DFT results

NaAg3I4 (P-43m) (-1.5% biaxial strain in the (001) plane) was studied in PBEsol, where its directionally averaged hole effective mass (harmonic mean) equals 0.520 m0, its E(ε) − E(0) equals 0.751 meV/atom and its mean in-plane stress (negative in compression) equals -0.209 GPa.